1. galena (PbS), F at the S position: DD-RSH-CAM distance from the F atom to its nearest neighbour, Pb (charge +1) 2.54 Å, displacement of the F atom from the lattice site (charge +1) 0.75 Å